crystal & case & theory & remark & result \\
\hline
amorphous InGaZnO4 & O atom (bonded to 2 In, 1 Ga and 1 Zn; 3.69 Å from the defect) at an O vacancy with one H 4.0 Å away (charge -1; as H on metal; the missing O was bonded to 1 In, 1 Ga and 1 Zn; the metals nearest to the vacant site are Ga at 1.4 Å, In at 1.7 Å, Zn at 2.2 Å, Zn at 3.3 Å and In at 3.5 Å) & r2SCAN & such values missed their lab check; a learned potential made the glass; metals trap two of the electrons, and in HSE06 such forms are almost never as stable as charge +1 & ¹⁷O quadrupole coupling constant (C_Q) -2.49 MHz; η$_{Q}$ 0.69 \\
amorphous indium-gallium oxide (1:1 In:Ga) & O atom (bonded to 1 In and 3 Ga; 3.34 Å from the defect) at interstitial H (charge +1; as a hydroxyl; nearest metals Ga at 2.4 Å, Ga at 2.5 Å, In at 2.6 Å, In at 2.6 Å and In at 2.7 Å) & LAK on r2SCAN geometries & such values missed their lab check; a learned potential made the glass & ¹⁷O quadrupole coupling constant (C_Q) 1.49 MHz \\
amorphous oxide with a metal composition of In:Ga:Zn = 10:1:1 & O atom (bonded to 2 In and 1 Ga; 3.84 Å from the defect) at an O vacancy holding one H (charge -1; as H on metal; the missing O was bonded to 4 In; nearest metals In at 2.0 Å, In at 2.4 Å, Zn at 2.6 Å, In at 2.8 Å and In at 2.8 Å) & r2SCAN & such values missed their lab check; a learned potential made the glass; it may ionize in a larger cell; metals trap two of the electrons, and in HSE06 such forms are almost never as stable as charge +1; includes a lasting rearrangement of the glass & ¹⁷O quadrupole coupling constant (C_Q) 5.20 MHz; η$_{Q}$ 0.44 \\
amorphous indium-gallium oxide (2:1 In:Ga) & O atom (bonded to 4 In; 2.57 Å from the defect) at interstitial H (charge +1; as a hydroxyl; nearest metals In at 2.5 Å, In at 2.7 Å, In at 2.7 Å, In at 2.8 Å and In at 2.9 Å) & LAK on r2SCAN geometries & such values missed their lab check; a learned potential made the glass & ¹⁷O quadrupole coupling constant (C_Q) 1.53 MHz \\